{"formula": "MgGa4O7", "sg": "C2/c", "case": "at 3 GPa", "xc": "HSE06+BSE", "refractive index at 589 nm with excitons": 1.891}